{"formula": "C24H22Na2O12P4", "sg": "P-1", "case": "(010) surface, ending in O (out of CO) over H, from the bulk band edges", "xc": "r2SCAN+rVV10", "ionization energy [eV]": 6.82}
{"formula": "triclinic CrH16C8O2Br2 (011)", "sg": "P-1, No. 2", "case": "H termination above 2 H, C, HC (out of H2C), HC, a half-occupied layer of H, C, H, O, H (out of H2C) and Br, from the bulk band edges", "xc": "r2SCAN+rVV10", "ionization energy [eV]": 2.39}
{"formula": "Bi3AsS6", "sg": "P21/m", "case": "(001) surface, ending in S over Bi and S, from the bulk band edges", "xc": "r2SCAN+rVV10", "ionization energy [eV]": 5.51}
{"formula": "orthorhombic CuGaSeS (101)", "sg": "I2_12_12_1, No. 24", "case": "Cu termination above S, from the bulk band edges", "xc": "r2SCAN", "ionization energy [eV]": 5.15}